DFT results

Task: estimate the DFT-HSE06 result for V_O–H complex near the a-Al₂O₃/a-SiO₂ interface (2.1 Å into the amorphous Al2O3 from interface 1) (remark: one site in one model; a metastable level; the glass itself may hold the carrier; the passivant doesn't stay bonded at the defect; its depth differs with its charge; this method missed its lab check).
Answer: +2/+1 CTL referenced to the VBM of amorphous Al₂O₃ 0.97 eV